DFT results

Task: estimate the r2SCAN+rVV10//rev-vdW-DF2 result for adsorbed BH3 → adsorbed BH2 + adsorbed H on Ru(10-15) bearing 2.4 Me-amd ligands per nm² (1.69 nm² cell, Me-amd: N,N'-dimethylacetamidinate) (remark: the same calculation in rev-vdW-DF2 missed its lab check on clean surfaces' barriers; any barrier to entering the layer is left out).
Answer: apparent activation barrier, referenced to the gas-phase reactant -2.81 eV